DFT results

According to hybrid DFT (HSE06), LaYCuGe (space group Amm2) has a bulk modulus B0 of 60 GPa.

According to SevenNet-l3i5 (machine-learned potential), Pt2Zn4AlSi (space group P-6m2) has a bulk modulus B0 of 131 GPa.

When SrSe (Fm-3m) is measured, the bulk modulus is 46.7 GPa (298 K, isothermal). According to DFT (LDA), strontium selenide (SrSe) (space group P63/mmc) has a bulk modulus B0 of 49 GPa.

According to PET-MAD-S 1.6 (machine-learned potential), gallium aluminum arsenide (GaAl4As5) (space group Imm2) has a bulk modulus B0 of 67 GPa.

According to PET-OMAD-S (machine-learned potential), MgAgAl intermetallic (space group Cmcm) has a bulk modulus B0 of 70 GPa.

At the MACE-MPA-0 (machine-learned potential) level, Ca3SbBr3 (space group Pm-3m) shows a bulk modulus B0 of 33 GPa.

At the MACE-MPA-0 (machine-learned potential) level, ZnSiN2 (space group P3m1) shows a bulk modulus B0 of 165 GPa.

At the DFT (PBEsol) level, sodium iron oxide (NaFeO3) (space group R-3c) (remark: not the ground state) shows a bulk modulus B0 of 167 GPa.

According to PET-OMat-S+D3(BJ) (machine-learned potential), GaPSSe3 (space group P1) has a bulk modulus B0 of 25 GPa.

At the PET-OMat-S (machine-learned potential) level, K2Li2SeTe (space group P4mm) shows a bulk modulus B0 of 21 GPa.

At the DFT (PBEsol) level, lutetium tantalum niobium selenide (Lu2TaNbSe8) (space group C2) shows a bulk modulus B0 of 70 GPa.

At the PET-OMat-S (machine-learned potential) level, TiAuZn intermetallic (space group P4mm) shows a bulk modulus B0 of 112 GPa.

According to DFT (PBEsol), cadmium silver indium sulfide (Cd2AgInS4) (space group Cm) has a bulk modulus B0 of 60 GPa.

At the MACE-MPA-0+D3(BJ) (machine-learned potential) level, CsRbCdZn2O4 (space group Cm) shows a bulk modulus B0 of 48 GPa.

At the PET-MAD-S 1.6 (machine-learned potential) level, Mg3Pt2AuGa3 intermetallic (space group P-62m) (remark: doubtful: it relaxed to a cell whose proportions differ from the given one's by over 8%) shows a bulk modulus B0 of 90 GPa.

At the DFT (PBEsol) level, W2RuIr intermetallic (space group I4/mmm) shows a bulk modulus B0 of 347 GPa.

At the rigid-ion Morse (force field) level, Ca2SiGeO6 (space group Fm-3m) shows a bulk modulus B0 of 224 GPa.

At the DFT (PBEsol) level, scandium silver fluoride (ScAgF4) (space group P4/mmm) shows a bulk modulus B0 of 100 GPa.

At the MACE-MPA-0 (machine-learned potential) level, Al5InSbAs5 (space group Cm) shows a bulk modulus B0 of 52 GPa.

At the DFT (PBEsol) level, LiCaTeI (space group R3m) shows a bulk modulus B0 of 17 GPa.

At the GFN1-xTB (tight binding) level, BeAg2I2Br2 (space group Fmm2) shows a bulk modulus B0 of 15 GPa.

At the PET-OMat-S (machine-learned potential) level, MgPt2Ga intermetallic (space group I4/mmm) shows a bulk modulus B0 of 149 GPa.

According to PET-OMat-S (machine-learned potential), Mg2Cd3Se2S3 (space group Cm) has a bulk modulus B0 of 50 GPa.

At the DFT (PBEsol) level, BeMg3SeTe3 (space group Cm) shows a bulk modulus B0 of 42 GPa.